With r2SCAN+rVV10//rev-vdW-DF2, we obtain for the reaction 1/2 [RuF5]2(g) + 5/2 N2H4(g) → Ru(s) + 5/2 NHNH(g) + 5 HF(g) (remark: this method missed its lab check, putting depositions too far uphill) a ΔG_rxn (200 °C, each gas at 1 bar) of -2.61 eV, a ΔG_rxn (300 °C, each gas at 1 bar) of -3.25 eV and a ΔG_rxn (400 °C, each gas at 1 bar) of -3.88 eV.